Computed values

According to rev-vdW-DF2, the reaction Si(CH3)3(N(C(CH3)(NCH3))(CH3))* → Si(CH3)2(N(C(CH3)(NCH3))(CH3))* + CH3* on Ir(111) has a TS Si···C distance (bond cleavage) of 2.07 angstrom, a modulus of the imaginary harmonic frequency of the transition structure on a rigid slab of 194 cm-1, a Bader charge on the adsorbate in the transition state (net) of -0.07 e and a change in forward activation energy on including zero-point energy of -0.06 eV.